Simulation summary

Task: estimate the r²SCAN+U shifted to the HSE06 gap result for V2TiK3O8 in C2/m, no. 12.
Answer: threshold energy for direct absorption of 1 per micrometer 1.79 eV

Q: What does r²SCAN with HSE06 band edges give for interstitial O in RbTiO(PO4) in Pna21 (in the growth that favours it most)?
A: The formation energy at the VBM for charge state +3 is -1.09 eV, the formation energy at the VBM for charge state +2 is -0.76 eV and the formation energy at the VBM for charge state +1 is 0.46 eV.

Q: What does r²SCAN+rVV10 give for potassium hexabromoiridate(IV) in C2/m, no. 12?
A: The magnitude of the Ir spin magnetic moment with spin-orbit coupling is 0.08 Bohr magnetons and the net μ_spin (SOC) is 0.15 μB per formula unit.

Q: What does r²SCAN with HSE06 band edges give for F_i in VNaO2F2 in P21, no. 4 (optimal growth conditions for forming the defect)?
A: The formation energy at the VBM for charge state +3 is -0.97 eV and the formation energy at the VBM for charge state +2 is -1.59 eV.

Q: What does r²SCAN with HSE06 band edges give for the WIr/AlGaN2(10-10) contact (remark: this method failed its lab check)?
A: The n-type SBH is 1.96 eV and the p-type SBH is 2.22 eV.

Task: estimate the r²SCAN result for TiRhMnSe4 in Cm, no. 8.
Answer: one-dimensional r.m.s. amplitude of vibration of manganese atoms at 0 K 0.051 Å, one-dimensional r.m.s. amplitude of vibration of rhodium atoms at 0 K 0.038 Å, one-dimensional r.m.s. amplitude of vibration of titanium atoms at 0 K 0.046 Å and one-dimensional r.m.s. amplitude of vibration of selenium atoms at 0 K 0.041 Å

Task: estimate the r²SCAN + spin-orbit coupling result for CoMnScB2 in I-4m2, no. 119.
Answer: orbital moment of Mn for c-axis magnetisation 0.013 Bohr magnetons and orbital moment μL of Mn for spins parallel to the a axis 0.012 Bohr magnetons

Task: estimate the r²SCAN + spin-orbit coupling result for Ga12MnY3 in P4/mmm, no. 123.
Answer: orbital moment of Mn for c-axis magnetisation 0.019 Bohr magnetons and orbital moment μL of Mn for spins parallel to the a axis 0.020 Bohr magnetons